DFT results

compound, case, theory, remark, optical permittivity along a, optical permittivity along b, optical permittivity along c
SrTiO3 perovskite (2 Al_Ti + 1 O vacancy per 8 f.u.), "lowest arrangement found, stress-free, space group Amm2, pseudocubic axes a ≤ b ≤ c", DFT-LDA, the same calculation in PBEsol on the r2SCAN+rVV10 structure missed its lab check, 5.54, 5.54, 5.63
"(Mg, F) co-doped rutile TiO2 with 1 Mg replacing Ti and 2 F replacing O in 8 formula units", "most stable configuration found, fully relaxed, C2/m symmetry, ideal rutile axes, a ≤ b", DFT-LDA, the same calculation in PBEsol on the r2SCAN+rVV10 structure missed its lab check, 5.97, 5.97, 7.18
perovskite-structured SrTiO3, "(111) film, -2% epitaxial strain, P-1 structure, pseudocubic cell with a ≤ b ≤ c", GGA-PBEsol, the same calculation in PBEsol on the r2SCAN+rVV10 structure missed its lab check, 6.29, 6.30, 6.29
anatase TiO2 with 2 La for Ti and 1 O vacancy in 16 formula units, "lowest arrangement found, stress-free, space group Pm, the ideal anatase cell's axes a ≤ b", DFT-LDA, the same calculation in PBEsol on the r2SCAN+rVV10 structure missed its lab check; the anatase cell is partly reconstructed; functionals give different space groups, 6.51, 6.11, 5.83
rutile TiO2 with 2 Ba for Ti and 2 O vacancies in 8 formula units, "lowest arrangement found, stress-free, space group C2, the ideal rutile cell's axes a ≤ b", PBEsol on r²SCAN+rVV10 geometries, "this method missed its lab check; the rutile cell is probably only metastable; the rutile cell is partly reconstructed; functionals give different space groups; the structure is a saddle, not a minimum", 4.89, 4.83, 5.20
anatase-type TiO2 with Ti-site co-doping by 2 In and 1 Mo per 8 formula units, "most stable configuration found, fully relaxed cell, P1 symmetry, ideal anatase axes with a ≤ b", DFT-LDA, the same calculation in PBEsol on the r2SCAN+rVV10 structure missed its lab check, 6.18, 5.92, 5.75
rutile TiO2 with 1 Ge for Ti in 8 formula units, "(101) film clamped to the lattice of IrO2, space group P-1, the ideal rutile cell's axes", PBEsol on r²SCAN+rVV10 geometries, this method missed its lab check, 7.04, 6.83, 8.21
B1 MgO with 2 substitutional Be on the Mg sublattice per 16-formula-unit supercell, "one quasi-random cell, (001) film clamped to the lattice of NbN, space group P1, pseudocubic axes a ≤ b", GGA-PBEsol, the same calculation in PBEsol on the r2SCAN+rVV10 structure missed its lab check, 3.27, 3.28, 3.16
perovskite-structured BaTiO3, "(001) epilayer, +1% equibiaxial strain, Amm2, pseudocubic axes chosen so that a ≤ b", GGA-PBEsol, the same calculation in PBEsol on the r2SCAN+rVV10 structure missed its lab check, 5.77, 5.77, 6.29
perovskite-structured CaHfO3, "(111) film, +2% epitaxial strain, P21/c structure, pseudocubic cell with a ≤ b ≤ c", PBEsol on r²SCAN+rVV10 geometries, this method missed its lab check, 4.45, 4.45, 4.41
rutile-phase TiO2, "(001) film strained to 25% of the lattice mismatch with WO2, space group I-4, ideal rutile axes with a ≤ b", PBEsol on r²SCAN+rVV10 geometries, this method missed its lab check; its symmetry isn't settled, 6.98, 6.98, 8.72
RP-type layered perovskite Ba4Sn3O10, "I4/mmm space group, no applied stress, a ≤ b in the frame of the ideal RP cell", GGA-PBEsol, the same calculation in PBEsol on the r2SCAN+rVV10 structure missed its lab check, 4.67, 4.67, 4.71
rutile TiO2 with 2 Ti replaced by Sc and 1 oxygen vacancy in a supercell of 8 formula units, "most stable of the arrangements considered, (001) epilayer, +2% equibiaxial strain, symmetry Imm2, ideal rutile lattice directions, a no longer than b", GGA-PBEsol, the same calculation in PBEsol on the r2SCAN+rVV10 structure missed its lab check, 5.61, 5.61, 6.40
(110)-oriented TiO2/SiO2 superlattice in the rutile structure, "3 and 1 cation planes in turn, stress-free, space group Pmma, the ideal rutile cell's axes a ≤ b", PBEsol on r²SCAN+rVV10 geometries, this method missed its lab check; functionals give different space groups, 6.31, 6.31, 7.72
rutile TiO2 with 2 Ti replaced by Al and 1 oxygen vacancy in a supercell of 8 formula units, "most stable configuration found, (110)-oriented film, +2% in-plane biaxial strain, Cm symmetry, axes of the ideal rutile cell, a ≤ b", PBEsol on r²SCAN+rVV10 geometries, this method missed its lab check, 5.68, 5.68, 6.46
perovskite superlattice with SrTiO3 and BaZrO3 layered parallel to the (110) plane, "1 and 1 cation planes in turn, stress-free, space group Fmm2, pseudocubic axes a ≤ b", DFT-LDA, the same calculation in PBEsol on the r2SCAN+rVV10 structure missed its lab check, 5.34, 5.34, 4.97
(001)-oriented TiO2/GeO2 superlattice in the rutile structure, "alternating 2 and 1 cation layers, zero stress, space group P21/c, ideal rutile axes with a ≤ b", DFT-LDA, the same calculation in PBEsol on the r2SCAN+rVV10 structure missed its lab check; its symmetry isn't settled, 6.26, 6.27, 7.33
perovskite SrTiO3 with 1 Ba for Sr in 4 formula units, "(111) film at +2% biaxial strain, space group Pm, pseudocubic axes a ≤ b ≤ c", PBEsol on r²SCAN+rVV10 geometries, this method missed its lab check; for one orientation of the dopants, 5.82, 5.85, 5.85
perovskite SrTiO3:Ba (4 Ba_Sr per 8 f.u.), "one quasi-random cell, (001) film at 0% biaxial strain, space group Cc, pseudocubic axes a ≤ b", PBEsol on r²SCAN+rVV10 geometries, this method missed its lab check; for one orientation of the dopants, 6.12, 6.12, 6.13
rutile-phase TiO2, "(111) film biaxially strained by 0%, I212121 structure, indexed on the parent rutile cell with a ≤ b", GGA-PBEsol, the same calculation in PBEsol on the r2SCAN+rVV10 structure missed its lab check; its symmetry isn't settled, 7.29, 7.29, 8.80
RP-type layered perovskite Sr4Hf3O10, "P21/c space group, no applied stress, a ≤ b in the frame of the ideal RP cell", GGA-PBEsol, the same calculation in PBEsol on the r2SCAN+rVV10 structure missed its lab check; the Ruddlesden-Popper cell can't hold tilts that may lower it, 4.28, 4.28, 4.25
perovskite SrHfO3 with 2 Ga for Hf and 1 O vacancy in 8 formula units, "lowest arrangement found, stress-free, space group Amm2, pseudocubic axes a ≤ b ≤ c", PBEsol on r²SCAN+rVV10 geometries, this method missed its lab check, 4.41, 4.41, 4.28
anatase TiO2 with 1 Ti replaced by Sn in a supercell of 8 formula units, "(001) film, +2% epitaxial strain, P-42m phase, ideal anatase axes, a ≤ b", DFT-LDA, the same calculation in PBEsol on the r2SCAN+rVV10 structure missed its lab check, 6.44, 6.44, 6.07
perovskite-structured KTaO3, "film orientation: (001), biaxial strain: -1%, SG: P4mm, axes: pseudocubic, a ≤ b", GGA-PBEsol, the same calculation in PBEsol on the r2SCAN+rVV10 structure missed its lab check, 5.40, 5.40, 5.25
"anatase TiO2:Ga,H (1 Ga replacing Ti, 1 interstitial H, 8-formula-unit cell)", "most stable configuration found, fully relaxed cell, P1 symmetry, ideal anatase axes with a ≤ b", GGA-PBEsol, the same calculation in PBEsol on the r2SCAN+rVV10 structure missed its lab check, 6.51, 6.26, 5.77
(111)-oriented rock-salt SrO/BaO superlattice, "(m, n) = (2, 1) cation planes, stress σ = 0, SG P-3m1, pc axes a ≤ b ≤ c", PBEsol on r²SCAN+rVV10 geometries, this method missed its lab check, 4.04, 4.04, 4.04
a (001) superlattice of rutile TiO2 and HfO2, "7 and 1 cation planes in turn, stress-free, space group Pmna, the ideal rutile cell's axes a ≤ b", PBEsol on r²SCAN+rVV10 geometries, this method missed its lab check, 6.80, 6.80, 8.05
"(La, Al) co-substituted perovskite SrTiO3 (2 La on Sr sites and 2 Al on Ti sites per 8 formula units)", "one quasi-random cell, stress-free, space group Amm2, pseudocubic axes a ≤ b ≤ c", DFT-LDA, the same calculation in PBEsol on the r2SCAN+rVV10 structure missed its lab check, 5.79, 5.74, 5.74
Ruddlesden-Popper Ba2TiO4, "stress-free, space group Cmcm, the ideal Ruddlesden-Popper cell's axes a ≤ b", PBEsol on r²SCAN+rVV10 geometries, this method missed its lab check; functionals give different space groups, 5.24, 5.24, 5.01
8-formula-unit perovskite CaTiO3 cell containing 1 Y and 1 Ta in place of Ti atoms, "stress-free P1 cell, most stable ordering found, pseudocubic frame with a ≤ b ≤ c", PBEsol on r²SCAN+rVV10 geometries, this method missed its lab check, 5.58, 5.60, 5.40
perovskite SrTiO3:Ca (4 Ca_Sr per 8 f.u.), "(001)-oriented film, +2% biaxial epitaxial strain, one SQS supercell, Pm symmetry, apc ≤ bpc", GGA-PBEsol, the same calculation in PBEsol on the r2SCAN+rVV10 structure missed its lab check; for one orientation of the dopants, 5.32, 5.57, 5.87
perovskite SrTiO3 with 1 Hf for Ti in 4 formula units, "(001) film at +1% biaxial strain, space group P1, pseudocubic axes a ≤ b", GGA-PBEsol, the same calculation in PBEsol on the r2SCAN+rVV10 structure missed its lab check; for one orientation of the dopants, 5.41, 5.40, 5.46